elementary step *SiN(CH3)2 → *N(CH3)2 + *Si on the Co/Si-terminated (100) facet of CoSi by harmonic transition-state theory on rev-vdW-DF2 (remark: this method missed its lab check on barriers; no saddle was found on the path) → log10 of the forward rate constant in s⁻¹ (200 °C) 11.2, log10 of the forward rate constant in s⁻¹ (300 °C) 11.8, log10 of the forward rate constant in s⁻¹ (400 °C) 12.2, log10 of the backward rate constant in s⁻¹ (300 °C, per site at unit coverages) 9.7
wurtzite OZn, Mo_Zn by DD-RSH-CAM (remark: this charge state isn't settled) → distance from the Mo atom to its nearest neighbour, O (charge +4) 1.73 Å, displacement of the Mo atom from the lattice site (charge +4) 0.02 Å, distance from the Mo atom to its nearest neighbour, O (charge +3) 1.77 Å, displacement of the Mo atom from the lattice site (charge +3) 0.28 Å, distance from the Mo atom to its nearest neighbour, O (charge +2) 1.90 Å, displacement of the Mo atom from the lattice site (charge +2) 0.15 Å
gas-phase ion-pair formation e⁻ + SiMe(NHMe) → SiMe⁻ + NHMe⁺ (rearranged) + e⁻ by CCSD(T)//ωB97X-D3(BJ) (remark: not checked against measurements) → thermochemical threshold energy at 0 K 9.44 eV
intermetallic RhSn2 (Cmce), r2SCAN-optimized geometry with lattice parameters b < c < a by hybrid DFT (HSE06) → ballistic conductance per area (across the (111) plane) 0.379 ×10¹⁵ S/m²
cyclo[CH2CH2CH2CH2CHCH] adsorbed on Si-terminated hexagonal MoSi2(10-11) by rev-vdW-DF2 → shortest bond from adsorbate C to surface Si 1.91 Å, longest C-C bond length within the adsorbate 1.54 Å
gas-phase dissociative electron attachment e⁻ + YMeCl2 → YCl2⁻ + CH3 by CCSD(T)//ωB97X-D3(BJ) (remark: not checked against measurements) → thermochemical threshold energy at 0 K 1.25 eV
third intermediate in the aqueous oxidation of the Ge-S bond of GeH2(OH)-SGeH3 (a cluster model of GeS2) by H2O2, 3 further explicit waters, etchant at 1 mol/L, multistep oxidation; at this point: adduct after the oxidant has split by ωB97M-V/SMD//B3LYP-D4 → Ge-S Wiberg bond order (bond to the leaving group) 0.74, intrinsic atomic orbital charge on the central Ge 0.87 e, intrinsic atomic orbital charge on the leaving S 0.48 e
TiAl3 (I4/mmm), cleavage on the (110) plane, D022 structure, cut between atomic planes 1.35 Å apart, with Al outermost on one side and Ti and Al on the other by RPBE on rescaled r2SCAN geometries (remark: not checked against measurements; may be of another magnetic state) → rigid work of separation (both faces together, unrelaxed) 3.47 J/m², peak traction (in rigid separation, estimated at r2SCAN's peak opening) 22.2 GPa